First-principles data

HSE06 on r²SCAN+rVV10 geometries gives polar orthorhombic (Pca21) HfO2 with Te on 3.12% of the cation sites (stress-free, one Hf31TeO64 SQS, homogeneous ferroelectric reversal along the tetragonal-mediated path) a computed band gap (at the transition state) of 5.01 eV.
r²SCAN+rVV10 gives (Zn, Hf) co-doped layered hexagonal AlN with 8.33% Zn and 8.33% Hf on the cation sites, layers held flat (zero external stress, random alloy modelled by one Al40Zn4Hf4N48 SQS) (remark: the same calculation in HSE06 missed its lab check) a computed band gap (counting any defect levels) of 2.80 eV.
HSE06 on r²SCAN+rVV10 geometries predicts that rock-salt-structured MgO with Mg-site Be substitution (6 in 16 f.u.) (single quasirandom supercell with P1 symmetry at zero stress) (remark: not checked against measurements; the rock-salt cell is probably only metastable; the rock-salt cell is far from its ideal form) has a computed band gap of 5.98 eV.
DFT (PBEsol) predicts that monoclinic ZrO2, space group P21/c, doped with chromium (12.5% of cation sites) and containing 3.12% compensating oxygen vacancies (zero external stress, random alloy modelled by one Zr28Cr4O62 SQS) (remark: not checked against measurements) has a computed band gap (counting any defect levels) of 0.91 eV.
HSE06 on r²SCAN+rVV10 geometries predicts that zb-Al0.67Sc0.33N with 6.25% of the cations replaced by Mg and 2.08% of the N sites left vacant for charge compensation (zero external stress, random alloy modelled by one Al29Sc16Mg3N47 SQS) (remark: this method missed its lab check) has a computed band gap (counting any defect levels) of 2.48 eV.
HSE06 hybrid DFT gives HfO2:In,Ta (12.5 and 12.5 cat%, respectively) in the monoclinic P21/c phase (zero external stress, random alloy modelled by one Hf24In4Ta4O64 SQS) (remark: not checked against measurements) a computed band gap (counting any defect levels) of 5.03 eV.
r2SCAN meta-GGA gives rock salt Al0.67Sc0.33N with La on 8.33% of the cation sites (stress-free, one quasi-random Al28Sc16La4N48 cell) (remark: the same calculation in HSE06 missed its lab check) a computed band gap (counting any defect levels) of 1.72 eV.
HSE06 on r²SCAN+rVV10 geometries predicts that (Zn, Hf) co-doped layered hexagonal GaN with 8.33% Zn and 8.33% Hf on the cation sites, layers held flat (zero external stress, random alloy modelled by one Ga40Zn4Hf4N48 SQS) (remark: this method missed its lab check) has a computed band gap (counting any defect levels) of 2.51 eV.